Simulation summary

| formula | symmetry | method | remark | E_mix (ref. ZrGe₂ and TaGe₂, both P6222) [meV per atom] |
|---|---|---|---|---|
| Zr2TaGe6 | C222 | optB86b-vdW | doubtful: it includes the strain energy of another functional's geometry | -10.59 |